{"compound": "CaSc₂Ni₂", "space_group": "P4/mbm, #127", "method": "r²SCAN", "L* (CIELAB colour)": 76, "CIELAB a*": 0.00, "b* coordinate in CIELAB colour space": 3, "chroma C*": 3}
{"compound": "Na₂NiBr₄", "space_group": "Cmmm, #65", "method": "r2SCAN+U+rVV10", "electron band mass [m_e]": 4.30}
{"compound": "Na₂Ag₂HfTe₄", "space_group": "C2/m, #12", "method": "r2SCAN+rVV10", "D(EF) [per eV per atom]": 0.033}
{"compound": "BaMgAl", "space_group": "I4/mmm, #139", "method": "r²SCAN", "electric field gradient (EFG) Vzz at barium nuclei [×10²¹ V/m²]": 1.40, "asymmetry parameter of the electric field gradient at Ba": 0.00, "Ba quadrupolar coupling constant CQ (absolute value) [MHz]": 7.99, "maximum barium nuclear quadrupole resonance (NQR) frequency [MHz]": 4.00, "electric field gradient (EFG) Vzz at magnesium nuclei [×10²¹ V/m²]": 1.39, "asymmetry parameter of the electric field gradient at Mg": 0.69}
{"compound": "ThCoGa₄", "space_group": "Cmcm, #63", "method": "r²SCAN", "mean atomic volume [Å³/atom]": 17.6}
{"compound": "C15 ScAl₂", "space_group": "Fd3̄m, #227", "method": "r²SCAN", "mean atomic volume [Å³/atom]": 18.0}
{"compound": "MgIn5Ga2", "space_group": "I4/mmm", "method": "r²SCAN", "remark": "elastically unstable", "11 component of the elastic stiffness tensor in Voigt notation [GPa]": 26.4, "12 component of the elastic stiffness tensor in Voigt notation [GPa]": 61.4, "13 component of the elastic stiffness tensor in Voigt notation [GPa]": 38.8, "33 component of the elastic stiffness tensor in Voigt notation [GPa]": 62.8, "44 component of the elastic stiffness tensor in Voigt notation [GPa]": 0.3, "66 component of the elastic stiffness tensor in Voigt notation [GPa]": 17.8}
{"compound": "V₄As₂N", "space_group": "Pbam, #55", "method": "r²SCAN", "N quadrupolar coupling constant CQ (absolute value) [MHz]": 0.588, "maximum nitrogen nuclear quadrupole resonance (NQR) frequency [MHz]": 0.442}